{"compound": "SnGe", "space_group": "F-43m, cubic", "system": "-1.5% biaxial strain in the (001) plane", "method": "PBEsol", "electronic density of states near the Fermi level (within about 0.2 eV) [states/eV per atom]": 0.043, "Hill shear modulus [GPa]": 31.12, "aggregate Young's modulus Y (VRH) [GPa]": 79.07, "E(ε) − E(0) [meV atom⁻¹]": 3.878, "mean in-plane normal stress in the tension-positive convention [GPa]": -1.392, "Hill-averaged Poisson ratio": 0.270}
{"compound": "RuAl", "space_group": "Pm-3m", "system": "on the lattice of CoAl", "method": "PBEsol", "electronic density of states near the Fermi level (within about 0.2 eV) [states/eV per atom]": 0.617, "average electron speed at the Fermi level [10⁵ m/s]": 6.851}